Simulation summary

Sb0.52Te0.14Se0.21S0.13 glass; r2SCAN+rVV10 (remark: a learned potential made the glass); mass density: 5.394 g/cm3; elastic modulus (E): 21.516 GPa; mean coordination number ⟨r⟩: 2.672; average distance between bonded atoms: 2.738 Å; formation energy per atom (E_form): -0.073 eV atom⁻¹
amorphous In69Ge17Al14 oxide; DFT-r2SCAN (remark: a learned potential made the glass); total dielectric constant (electronic + ionic): 13.791